DFT results

| Crystal | Case | Functional | Remark | Decadic logarithm of the rate coefficient in s⁻¹ for reaction out of the adsorbed state at 250 °C |
|---|---|---|---|---|
| dried amorphous SiO2 with 1.4 × 10¹⁴ free OH/cm² and strained, exposed surface Si | reaction O-H* + B2H6 → O-B2H5* + H2, 10 Pa gas pressure, 1.45 nm² cell | transition-state theory on optB88-vdW//r2SCAN+rVV10 | r2SCAN+rVV10 missed its lab check on sticking probabilities; one patch of a glass that a learned potential made; other bonds change too; the slab has a lower form; with estimated vibrations | 0.3 |